First-principles data

crystal & symmetry & case & method & remark & result \\
\hline
decomposition CH₃CH(CH₂)NCHCNC(CH₂)CH₃* → CH₃CH(CH₂)NCHCNC(CH₂)CH₂* + H* over Ni-terminated δ-Ni₂Si(100), indexed with b < a < c & - & - & rev-vdW-DF2 & this method missed its lab check & E_TS − E_IS, with the adsorbed reactant as initial state 0.89 eV \\
carbon-depositing step CHC* → CH* + C* on mixed aluminum/scandium-terminated Al₃Sc(111) & - & - & harmonic transition-state theory on r²SCAN+rVV10//rev-vdW-DF2 & the same calculation in rev-vdW-DF2 missed its lab check on barriers & log10 of the forward rate coefficient in s⁻¹ at 200 °C -0.1; log10 of the forward rate coefficient in s⁻¹ at 300 °C 2.2; log10 of the forward rate coefficient in s⁻¹ at 400 °C 3.9 \\
the aqueous cleavage of the Si-Ge bond of Si(GeH3)(OH)2-GeH3 (a cluster model of SiGe) by F⁻ & - & 3 further explicit waters, etchant at 1 mol/L, associative path & PBE0-D3(BJ)/SMD//B3LYP-D4 & this method missed its lab check & ΔG of the reactant complex vs. separated reactants (25 °C) 11.6 kJ/mol; G_rel of the 1st TS (forming Si–F bond, 25 °C, zero at separated reactants) 47.5 kJ/mol; ΔG for forming the first intermediate, an adduct, from the separate reactants at 25 °C 26.0 kJ/mol; free energy of the second transition state (Si–Ge bond breaking) relative to the isolated reactants at 25 °C 28.1 kJ/mol; Gibbs energy of the 2nd intermediate with respect to the infinitely separated reactants at 25 °C (bond ruptured, new group attached to the centre) 9.2 kJ/mol; ΔG(separated reactants → H-transfer TS3) at 25 °C 12.9 kJ/mol \\
Mo₂N(001) slab (β phase, Mo/N termination) with MoO₂(NH₂)Cl₂ adsorbed & - & - & rev-vdW-DF2 & this method missed its lab check & formation energy relative to Mo(s), HCl(g), NH₃(g), H₂O(g) and H₂(g) -6.28 eV \\
polar o-HfO₂ with 3.12% of the cations replaced by Ba and 1.56% of the O sites left vacant as compensation & - & (111) film at +2% biaxial strain, one quasi-random Hf31BaO63 cell & r²SCAN+rVV10 & - & Z*(Ba), mean 2.84 e; Z*(Hf), mean 5.18 e; Z*(O), mean -2.59 e \\
TiN (100), bare & - & MoCl5 adsorbed on a full inhibitor layer of 3-hexyne (bound by hexyne → C6H9* + ½ H2; 2.8 per nm²), less one molecule per cell,, 1.78 nm² cell & transition-state theory on r²SCAN+rVV10 & not checked against measurements; its electronic state is in doubt; with estimated vibrations & Arrhenius desorption activation energy of the intact molecule at 400 °C 5.27 eV; log10 of the prefactor of molecular desorption in s⁻¹ at 400 °C 19.3; log10(k_des/s⁻¹) for molecular desorption at 250 °C -31.6; log10(k_des/s⁻¹) for molecular desorption at 400 °C -20.2; log10(k_des/s⁻¹) for molecular desorption at 550 °C -13.0 \\
gallium(III) nitride & - & interstitial silver (Agᵢ) & DD-RSH-CAM & this charge state isn't settled & nearest-neighbour Ag–N distance, charge state +2 2.09 Å \\
clean W(110) & - & HfCl4 adsorbed on a full inhibitor layer of tris(dimethylamino)(methyl)silane (bound by SiMe(NMe2)3 → SiC5H15N2* + C2H6N*; 1.3 per nm²), 1.48 nm² cell & r²SCAN+rVV10 & - & shortest Hf–H distance between the molecule and an inhibitor (Hf in the molecule, H in the inhibitor) 3.02 Å; height of the precursor's Hf relative to the undisturbed layer's topmost non-H atom 2.6 Å; net Bader charge on the adsorbed molecule -0.06 e \\
adsorbate-free (111) surface of CoSi₂ with Si/Co/Si as its top three atomic layers & - & O atom (bonded to H and C; donating an H bond to O) of intact adsorbed hexafluoroacetylacetone (enol), coverage 0.91 per nm² & PBEsol ΔSCF on r²SCAN+rVV10 geometries & not checked against measurements & core-level O 1s binding-energy shift (relative to O bonded to H and C in gaseous Hhfac, after adding the adsorbate-free surface's work function) -3.00 eV \\
an isolated pair of neutral Se and Rb atoms & - & lowest electronic state found, classical scattering by the repulsive part of the potential, by centre-of-mass energy & scalar-relativistic LDA & not checked against measurements & momentum-transfer cross section at 100 eV 4.60 Å²; momentum-transfer cross section at 300 eV 2.78 Å²; momentum-transfer cross section at 1000 eV 1.47 Å²; momentum-transfer cross section at 3000 eV 0.772 Å² \\
gas-phase dissociative electron attachment e⁻ + InMe3(NHMe2) → InMe2(NHMe2)⁻ (as loosely held pieces) + CH3 & - & - & ωB97M-V//ωB97X-D3(BJ) & not checked against measurements & thermodynamic threshold energy at 0 K 2.05 eV \\
e + MoCl₄I → I + MoCl₄+ + 2e (dissociative ionization, gas phase) & - & - & B2GP-PLYP-D3(BJ)//ωB97X-D3(BJ) & not checked against measurements & thermodynamic threshold energy at 0 K 9.59 eV \\
amorphous sp² network of BN & - & one N2 molecule & r²SCAN on r²SCAN+rVV10 geometries & not checked against measurements; the glass is a bond-switching model; for the intact gas, which may also react with the glass & insertion energy at the most favorable site (from the gas phase, negative when bound, median across 5 cells) 0.00 eV \\
gaseous GeBr2I⁺ & - & singlet, cation of: dibromoiodogermyl radical & ωB97X-D3(BJ) & - & vibrational wavenumber in the harmonic approximation (mode 1 out of 6, lowest first) 80 cm-1; vibrational wavenumber in the harmonic approximation (mode 2 out of 6, lowest first) 93 cm-1; vibrational wavenumber in the harmonic approximation (mode 3 out of 6, lowest first) 115 cm-1; vibrational wavenumber in the harmonic approximation (mode 4 out of 6, lowest first) 237 cm-1; vibrational wavenumber in the harmonic approximation (mode 5 out of 6, lowest first) 391 cm-1; vibrational wavenumber in the harmonic approximation (mode 6 out of 6, lowest first) 412 cm-1 \\
removal of CO from gaseous MoH(CO)₃ to leave MoH(CO)₂ & - & - & CCSD(T)//ωB97X-D3(BJ) & not checked against measurements & BDE at 0 K 1.39 eV \\
silicon & - & tungsten substitutional (W_Si), neutral, 2 unpaired electrons, 1e20 defects/cm³, 300 K, relaxation-time approximation & PBEsol (partly with r²SCAN force constants) + T-matrix and Boltzmann transport & the same calculation in r2SCAN missed its lab check; leaves out scattering by the defect's spin or reorientation; from a small supercell, whose images affect the defect strongly & phonon frequency at 50% cumulative lattice thermal conductivity 2.6 THz; phonon mean free path (MFP) at which cumulative κ reaches 50% of the total 98 nm \\
clean Ru(0001) & - & band of the in-plane vibration of H bonded to three Ru (the lower in wavenumber of 2 such; one mode per cell) at the reacting site before the step OMe* + H* → MeOH (earlier: MeOH dissociates at a bond to H), 1.0 nm² cell & rev-vdW-DF2 & not checked against measurements & absolute IR intensity A per cell (E-field perpendicular to the surface) 0.0 km/mol \\
antiparallel bilayer of H-MoTe2 in AbA BaB stacking & - & sites lettered from the bottom, anions in capitals & rev-vdW-DF2 with spin-orbit coupling & not checked against measurements & VBM energy at K with the top-side vacuum level set to zero -4.960 eV; fraction of the VBM state localized on layer 1 from the bottom 50 %; fraction of the VBM state localized on layer 2 from the bottom 50 %; vacuum-aligned CBM at fractional position 0.60 along Γ→K (top-side vacuum reference) -4.052 eV; layer 1 character of the conduction-band minimum (bottom layer = 1) 50 %; layer 2 character of the conduction-band minimum (bottom layer = 1) 50 % \\
gas-phase dissociative electron attachment e⁻ + ZnMeCl → ZnCl⁻ + CH3 & - & - & ωB97M-V//ωB97X-D3(BJ) & not checked against measurements & thermodynamic threshold energy at 0 K 1.07 eV \\
gaseous Mo(allyl) & - & name: (allyl)molybdenum & r²SCAN-D4//ωB97X-D3(BJ) & not checked against measurements; a ground state's spin is unsure & electron affinity (adiabatic) 0.67 eV; first VDE of the corresponding monoanion 0.64 eV \\
HfSiO4 & I41/amd & F on O's site, charge 0, spin 1/2, about Cs symmetry, nucleus: Si with 4 O at 1.64 to 1.66 Å and 1 Si at 2.66 Å, 2.66 Å from the atom with the most spin & r²SCAN on HSE06 geometries & this charge is never the stable one & Voronoi spin population of the atom 0.095 electrons \\
gaseous SiH & - & - & ωB97M-V//PBE0-D3(BJ) & - & multiplicity (2S + 1) of the ground state 2 \\
clean Cu(111) & - & O atom (bonded to H and O, and to Cu of the surface) of intact adsorbed H2O2, coverage 1.14 per nm² & RPBE ΔSCF on r²SCAN+rVV10 geometries & at best metastable, as a reacted form is lower & O 1s BE (vs. E_F, one-point calibration to experiment) 532.96 eV \\
wurtzite AlN with B on 25% of the cation sites & - & stress-free, one quasi-random Al36B12N48 cell, single domain & PBEsol & not checked against measurements & elastic stiffness coefficient c11 (Voigt notation) 427 GPa; elastic stiffness coefficient c12 (Voigt notation) 149 GPa; elastic stiffness coefficient c13 (Voigt notation) 118 GPa; elastic stiffness coefficient c33 (Voigt notation) 382 GPa; elastic stiffness coefficient c44 (Voigt notation) 125 GPa \\
Re(0001) with 3.8 F per nm² on its terrace & - & etch step *ReF2 + *F → ReF3(g) (the Re is an adatom, and takes F from the terrace), 1.05 nm² cell & rev-vdW-DF2//r²SCAN+rVV10 & not checked against measurements; the open-shell product is less sure & overall activation energy with desorption included, taken as the largest climb from any state to a later one 4.84 eV \\
baddeleyite-type hafnia & - & interstitial boron (Bᵢ), net spin 0 μB at charge +1 and 1 μB at charge 0 & HSE06 & one charge is never the lowest (negative U); the host also self-traps holes; such values missed their lab check & photoluminescence linewidth at 0 K for recombination of a valence-band hole with the defect in charge state 0 0.63 eV \\
brookite TiO2 with 1 Mg for Ti and 1 O vacancy in 16 formula units & - & lowest arrangement found, stress-free & r²SCAN+rVV10 & this method missed its lab check; these methods wrongly put other TiO2 phases below rutile; the brookite cell's phonons weren't tested & energy difference ΔE relative to the rutile structure -9.2 meV per formula unit \\
the gas-phase ion-pair formation e⁻ + SiF3(NEtMe) → SiF3⁻ + NEtMe⁺ (rearranged) + e⁻ & - & - & ωB97M-V//ωB97X-D3(BJ) & not checked against measurements & thermodynamic threshold energy at 0 K 7.21 eV \\
Si₂H₆* → SiH₃SiH₂* + H* on Mo(110) precovered with 8.0 O/nm² & - & 1.12 nm² cell & harmonic transition-state theory on optB88-vdW//rev-vdW-DF2 & the same calculation in rev-vdW-DF2 missed its lab check on clean surfaces' barriers; the layer rearranges into a higher form than its reference, and a lower one may exist; an adsorbate has partly split; an adsorbed state may be short-lived; it may split as it lands & log10 of the forward rate coefficient in s⁻¹ at 200 °C 12.4; log10 of the forward rate coefficient in s⁻¹ at 300 °C 12.4; log10 of the forward rate coefficient in s⁻¹ at 400 °C 12.5 \\
SrF₂ bulk & Fm-3m & etch reaction SrF2(s) + C2H6(g) → SrF(C2H5)(g) + HF(g) & HSE06-D3(BJ)//r²SCAN+rVV10 & only r2SCAN+rVV10 has a lab check's verdict & net reaction energy per atom removed 7.40 eV \\
removal of NH₂ from gaseous ZrCl(NH₂)₃ to leave ZrCl(NH₂)₂ & - & - & B2GP-PLYP-D3(BJ)//ωB97X-D3(BJ) & not checked against measurements & BDE at 0 K 4.27 eV \\
a-Si₄O₅N₂ & - & one H2O molecule, at one cell's bottleneck, in a ring of 8 Si, 4 N and 4 O atoms, centred 1.59 Å from the nearest atom of the undisturbed glass, closest contact H to O 1.38 Å & r²SCAN on r²SCAN+rVV10 geometries & not checked against measurements; a learned potential made the glass; for the intact gas, which may also react with the glass & overall permeation barrier along the optimal minimum-energy path (MEP) through the glass, referenced to the isolated gas species 1.10 eV; migration barrier from the lowest-energy site to the highest saddle point on the most favorable path through the glass 1.68 eV \\